Computed values

With hybrid DFT (HSE06), we obtain for CdZnSi₂SbP₃ (P1, #1) (under an applied pressure of 8 GPa) a maximum distance from Si to its first-shell neighbors of 2.475 Å and a volumetric change of -8.336 %.
Calculations on SnSiGe₂ (Fmm2, #42) with DFT (r2SCAN) yield a maximum distance from Si to its first-shell neighbors of 2.567 Å.
With hybrid DFT (HSE06), we obtain for Li₃Ti₃Ir₃SnSi₂ (Imm2, #44) (under biaxial strain of +0.75% in the (100) plane) a maximum distance from Si to its first-shell neighbors of 2.627 Å and an ε⊥ (normal to the (100) plane) of -0.455 %.
Calculations on GeSi₇ (Cm, #8) (under biaxial strain of -0.8% in the (001) plane) with hybrid DFT (HSE06) yield a maximum distance from Si to its first-shell neighbors of 2.392 Å and an ε⊥ (normal to the (001) plane) of 0.488 %.
Calculations on CuSiO₃ (Pmma, #51) (-3% [010] uniaxial strain) with r2SCAN+D3(BJ) (remark: not the ground state) yield a maximum distance from Si to its first-shell neighbors of 1.646 Å and an average transverse strain of 0.746 %.
With DFT-PBEsol, we obtain for SiC (Imm2, #44) a maximum distance from Si to its first-shell neighbors of 1.926 Å.
Calculations on Sn₃Si₂Ge (Imm2, #44) (under biaxial strain of -1% in the (001) plane) with hybrid DFT (HSE06) yield a maximum distance from Si to its first-shell neighbors of 2.598 Å and an ε⊥ (normal to the (001) plane) of 0.828 %.
With DFT (r2SCAN), we obtain for Cu₂SiS₃ (Cmc2₁, #36) a maximum distance from Si to its first-shell neighbors of 2.248 Å.
With DFT (r2SCAN), we obtain for Ge₂Sn₅Si (Cmm2, #35) a maximum distance from Si to its first-shell neighbors of 2.635 Å.
With DFT (r2SCAN), we obtain for PbSi₇C₂Ge₆ (Imm2, #44) (+1.6% [001] uniaxial strain) a maximum distance from Si to its first-shell neighbors of 2.322 Å and an average transverse strain of -0.496 %.
With DFT (r2SCAN), we obtain for Sn₂GeSi (Fmm2, #42) (under biaxial strain of -1.5% in the (100) plane) a maximum distance from Si to its first-shell neighbors of 2.602 Å and an ε⊥ (normal to the (100) plane) of 1.050 %.
Calculations on Na2ZnSiS2Se2 (Fmm2) (-1.2% biaxial strain in the (010) plane) with DFT (r2SCAN) yield a maximum distance from Si to its first-shell neighbors of 2.272 Å and an ε⊥ (normal to the (010) plane) of 0.668 %.
With DFT (r2SCAN), we obtain for orthorhombic PtSi (Pnma, #62) (-2% [001] uniaxial strain) a maximum distance from Si to its first-shell neighbors of 2.874 Å and an average transverse strain of 0.718 %.
With hybrid DFT (HSE06), we obtain for Sr2SiF8 (C2/m) (+3% uniaxial strain along [001]) a maximum distance from Si to its first-shell neighbors of 1.720 Å and an average transverse strain of -0.680 %.
With DFT (r2SCAN), we obtain for SiO2 (P21/c) (-1.6% biaxial strain in the (001) plane) a maximum distance from Si to its first-shell neighbors of 1.614 Å.
With DFT (r2SCAN), we obtain for Si₄CGe₃ (Amm2, #38) (under an applied pressure of 9 GPa) a maximum distance from Si to its first-shell neighbors of 2.304 Å and a volumetric change of -7.667 %.
With DFT (r2SCAN), we obtain for Sn₂Si₃ (Imm2, #44) (under an applied pressure of 4.5 GPa) a maximum distance from Si to its first-shell neighbors of 2.543 Å and a volumetric change of -5.614 %.
With DFT (r2SCAN), we obtain for Sn₄SiGe₅ (Imm2, #44) (under biaxial strain of -2% in the (010) plane) a maximum distance from Si to its first-shell neighbors of 2.475 Å and an ε⊥ (normal to the (010) plane) of 1.388 %.
Calculations on Ba₂Rh₂Si₃Ge₃ (C2, #5) (-2.25% [001] uniaxial strain) with DFT (r2SCAN) yield a maximum distance from Si to its first-shell neighbors of 2.697 Å and an average transverse strain of 0.679 %.
Calculations on FeB-type HfSi (Pnma, #62) (under an applied pressure of 5 GPa) with DFT (r2SCAN) yield a maximum distance from Si to its first-shell neighbors of 2.848 Å and a volumetric change of -2.922 %.
Calculations on Si₃Se₄ (Pbam, #55) (+0.8% [010] uniaxial strain) with DFT (r2SCAN) yield a maximum distance from Si to its first-shell neighbors of 3.031 Å and an average transverse strain of -0.006 %.
With DFT-PBEsol, we obtain for GdSiO (C2/m, #12) (-2% [112̄0] uniaxial strain) a maximum distance from Si to its first-shell neighbors of 2.399 Å and an average transverse strain of 0.552 %.
Calculations on GeSi5C2 (Pmm2) (+2.4% uniaxial strain along [100]) with DFT (r2SCAN) yield a maximum distance from Si to its first-shell neighbors of 2.293 Å and an average transverse strain of -0.515 %.
With DFT (r2SCAN), we obtain for Co₄HfNbSi₄ (Cmmm, #65) a maximum distance from Si to its first-shell neighbors of 2.328 Å.
With DFT (r2SCAN), we obtain for SnSi₃ (Pmma, #51) (-2% [001] uniaxial strain) a maximum distance from Si to its first-shell neighbors of 2.545 Å and an average transverse strain of 0.597 %.
With DFT-PBEsol, we obtain for Ti2Rh4SiGe (Cmmm) a maximum distance from Si to its first-shell neighbors of 2.775 Å.